Simulation summary

(111) cleavage with Fe replacing Rh atoms at the fracture plane in Rh [Fm-3m, cubic] (Fe coverage 4.0 atoms nm⁻² or 1 per 4 primitive 1×1 cells, no net cell charge, cleavage through a 2.19 Å interlayer gap) was studied in r2SCAN meta-GGA (remark: r2SCAN probably overstates the clean faces' magnetism), where its rigid-body separation energy E_sep at a crack opening of 0.25 Å equals 0.425 J m-2, its rigid-body separation energy E_sep at a crack opening of 0.45 Å equals 1.064 J m-2, its rigid-body separation energy E_sep at a crack opening of 0.65 Å equals 1.731 J m-2, its rigid-body separation energy E_sep at a crack opening of 0.9 Å equals 2.470 J m-2, its rigid-body separation energy E_sep at a crack opening of 1.4 Å equals 3.509 J m-2 and its rigid-body separation energy E_sep at a crack opening of 2.2 Å equals 4.259 J m-2.
Within r2SCAN meta-GGA, (0001) cleavage with Co replacing Ru atoms at the fracture plane in Ru [P6_3/mmc, hexagonal] (Co coverage 3.95 atoms nm⁻² or 1 per 4 primitive 1×1 cells, no net cell charge, cleavage through a 2.13 Å interlayer gap) is found to have a rigid-body separation energy E_sep at a crack opening of 2.2 Å of 5.083 J m-2 and an unrelaxed cleavage energy at full separation of 5.574 J m-2.
Within r2SCAN meta-GGA, cleavage along the (110) plane of ZrBaO3 [Pm-3m, cubic] (cubic perovskite structure, cleavage dividing the atoms of one atomic plane between the two halves, O-terminated on both surfaces) (remark: this cut was chosen for its relaxed work, and a flat one may break fewer bonds) is found to have a rigid-body separation energy E_sep at a crack opening of 1.4 Å of 3.146 J m-2, a rigid-body separation energy E_sep at a crack opening of 1.9 Å of 3.823 J m-2, a rigid-body separation energy E_sep at a crack opening of 2.6 Å of 4.289 J m-2, a rigid-body separation energy E_sep at a crack opening of 3.6 Å of 4.520 J m-2 and an unrelaxed cleavage energy at full separation of 4.616 J m-2.
Within r2SCAN meta-GGA, (100) cleavage through a layer of interstitial He in Mo [Im-3m, cubic] (He coverage 2.52 atoms nm⁻² or 1 per 4 primitive 1×1 cells, no net cell charge, cleavage through a 1.58 Å interlayer gap) (remark: r2SCAN probably overstates the clean faces' magnetism) is found to have a rigid-body separation energy E_sep at a crack opening of 0.25 Å of 0.316 J m-2, a rigid-body separation energy E_sep at a crack opening of 0.45 Å of 0.844 J m-2, a rigid-body separation energy E_sep at a crack opening of 0.65 Å of 1.461 J m-2, a rigid-body separation energy E_sep at a crack opening of 0.9 Å of 2.228 J m-2, a rigid-body separation energy E_sep at a crack opening of 1.4 Å of 3.507 J m-2 and a rigid-body separation energy E_sep at a crack opening of 2.2 Å of 4.727 J m-2.